RPBE//r²SCAN+rVV10 gives the reaction O-SiH2(NHtBu)* + N2O → O-SiH(NHtBu)(OH)* + N2 (oxidant's insertion; following O-H* + SiH2(NHtBu)2 → O-SiH2(NHtBu)* + tBuNH2; the grafted Si is bonded to one O of the surface) on α-cristobalite SiO2(101) slab with 4.9 single Si–OH groups per square nanometer of surface (lateral cell size 1.63 nm²) (remark: not checked against measurements) a binding energy of the reactant to the surface (negative if bound) of 0.20 eV, an E(separated products) − E(separated reactants) of -3.68 eV, a pre-desorption reaction energy E_rxn (vs. separated reactants) of -3.53 eV and an energy cost of releasing the product molecule from the surface into the gas phase of -0.15 eV.